PBEsol gives CsKAgSb in P2_1/m, no. 11 (-3.6% biaxial strain in the (001) plane, other dimensions held) an energy relative to the unstrained structure of 12.29 meV per atom and a mean biaxial stress (tension positive) of -1.655 GPa.

LDA predicts that SrMg2P2 in P-3m1, no. 164 (+1.6% uniaxial strain along [0001]) has an energy relative to the unstrained structure of 1.673 meV per atom and a uniaxial normal stress (compression negative) of 1.513 GPa.